First-principles data

[derived from r²SCAN and from AFQMC on cohesion (with the RPA's size correction)] hexagonal GaN: cohesive energy by AFQMC per volume = 0.405 eV/Å³